Calculated properties

Formula; Symmetry; Functional; Result
NaLiCO3; P-62m; HSE06+D3; net magnetic moment 0.00 μB/atom
La2PtI2; R-3m; rev-vdW-DF2; "density 6.90 g/cm³; states at Fermi level 0.228 per eV per atom"
LaSbO3; I4mm; an independent-particle absorption spectrum (r²SCAN, shifted to G0W0's gap); "spread of the onset of absorption between polarisations 0.82 eV; calculated height of the onset of absorption above the band gap 0.06 eV"
CsRh2Bi2; I4/mmm; r²SCAN; formation energy -0.33 eV/atom
BiP; Cmc21; r²SCAN; volume 27.7 Å³/atom
RbCuS4; C2/c; HSE06; calculated least direct gap 2.26 eV
RbKPdTe2; Imm2; r²SCAN+rVV10; "lowest optical vibration at Γ 17 cm⁻¹; highest vibration at Γ, with the longitudinal shift 205 cm⁻¹"
ordered Hg0.25Zn0.75O; C2; the Wannier-Mott model (on r²SCAN's masses and permittivity); "radius of the exciton by the Wannier-Mott model 11.3 Å; binding energy of the exciton by the Wannier-Mott model 0.132 eV"
TlBa2NbO6; Fm-3m; an optimally tuned hybrid (PBE-based, with a spin-orbit correction); calculated excess of the least direct gap over the band gap, by the optimally tuned hybrid 0.28 eV
Cu2Mg2Se3; R-3m; HSE06+D3; formation energy -0.92 eV/atom
Rb2ZrS3; Cmcm; HSE06; calculated band gap 2.62 eV
KSn3SbTe5; R3m; HSE06; calculated least direct gap 0.34 eV